First-principles data

RbRe3Br10 in C2/m by r²SCAN+rVV10 => distance to the next valence band 0.06 eV
C₄H₆N₄ in No. 15 by r²SCAN+rVV10 => distance to the next valence band 0.01 eV
Rb₃PmAc₂Se₆ in No. 12 by r²SCAN+rVV10 => distance to the next valence band 0.00 eV
SrPb3Se4 in I4/mmm by r²SCAN+rVV10 => distance to the next valence band 0.25 eV
Ho₂O₂(SO₄) in No. 15 by r²SCAN => distance to the next valence band 0.00 eV
orthorhombic YCoO₃ by r²SCAN+U => distance to the next valence band 0.00 eV
HBr phase III in No. 36 by r²SCAN+rVV10 => distance to the next valence band 0.36 eV
H-form P₄O₁₀ by r²SCAN+rVV10 => distance to the next valence band 0.00 eV
YIn₃Se₆ in No. 11 by r²SCAN+rVV10 => distance to the next valence band 0.23 eV
C₃H₆N₈O₃ in No. 14 by r²SCAN+rVV10 => distance to the next valence band 0.00 eV
Tl₂Ca₂USe₆ in No. 12 by r²SCAN+rVV10 => distance to the next valence band 0.11 eV
CaInTaO₅ in No. 15 by r²SCAN => distance to the next valence band 0.33 eV
RbBi₂Br₇ in No. 2 by r²SCAN+rVV10 => distance to the next valence band 0.00 eV
RaAg₂GeSe₄ in No. 23 by r²SCAN+rVV10 => distance to the next valence band 1.50 eV
Li₄O(CO₃) in No. 8 by r²SCAN => distance to the next valence band 0.18 eV
Tl3Y2SbS6 in C2/m by r²SCAN+rVV10 => distance to the next valence band 0.53 eV
RbK₂Pb₂F₇ in No. 12 by r²SCAN => distance to the next valence band 0.51 eV
Li₂AgVS₄ in No. 111 by r²SCAN+rVV10 => distance to the next valence band 0.00 eV
LiNbO₃ in No. 14 by r²SCAN => distance to the next valence band 0.00 eV
Rb₄CaBr₆ in No. 167 by r²SCAN+rVV10 => distance to the next valence band 0.00 eV
CsYMgS3 in Cmcm by r²SCAN+rVV10 => distance to the next valence band 0.00 eV
NaTlPb₂Br₆ in No. 146 by r²SCAN+rVV10 => distance to the next valence band 0.37 eV
Cs₃MgBr₅ in No. 140 by r²SCAN+rVV10 => distance to the next valence band 0.00 eV
ordered Ba₀.₅Sr₀.₅H₂ in No. 123 by r²SCAN => distance to the next valence band 1.24 eV
CaAl₂F₈ in No. 15 by r²SCAN => distance to the next valence band 0.00 eV
RbLiGa2H8 in R-3 by r²SCAN => distance to the next valence band 0.10 eV
RbCu2Br3 in Cmcm by r²SCAN+rVV10 => distance to the next valence band 0.00 eV
BaThAs₂ in No. 166 by r²SCAN+rVV10 => distance to the next valence band 0.00 eV
C10H8CdCl4N2 in P21/c by r²SCAN+rVV10 => distance to the next valence band 0.00 eV
Al₄SnO₇ in No. 31 by r²SCAN => distance to the next valence band 0.00 eV
RbLi₂NbS₄ in No. 121 by r²SCAN+rVV10 => distance to the next valence band 0.00 eV
chervetite (Pb₂V₂O₇) by r²SCAN => distance to the next valence band 0.00 eV